Simulation summary

rev-vdW-DF2 run on SiCl4_ad on the Si termination of tetragonal WSi2(112) already bearing W adatoms at an areal density of 18.5 nm⁻², simulation cell of 1.24 nm² in the surface plane (remark: this method missed its lab check on clean surfaces; an adsorbed state may be short-lived; it may split as it lands; the layer is metastable; it binds differently on the clean surface) finished: change in adsorption energy relative to the clean surface (positive = weaker binding) = -0.92 eV